Simulation summary

wurtzite GaN [P6$_{3}$mc, #186], arsenic-zinc pair (AsN–ZnGa), charge state -1 / r²SCAN (remark: such values missed their lab check, which had only other elements) / initial-state Ga 2p BE shift vs. the perfect crystal (avg. of 3 atoms, 2.9 Å from defect center): -0.33 eV / defect-induced change in the 2p binding energy of one gallium atom 3.0 Å from the center of the defect (initial-state model, relative to the perfect crystal): -0.35 eV / initial-state Ga 2p BE shift vs. the perfect crystal (avg. of 2 atoms, 3.2 Å from defect center): -0.45 eV / initial-state Ga 2p BE shift vs. the perfect crystal (avg. of 2 atoms, 3.3 Å from defect center): -0.45 eV / initial-state Ga 2p BE shift vs. the perfect crystal (avg. of 2 atoms, 3.7 Å from defect center): -0.46 eV / initial-state Ga 2p BE shift vs. the perfect crystal (avg. of 2 atoms, 3.9 Å from defect center): -0.47 eV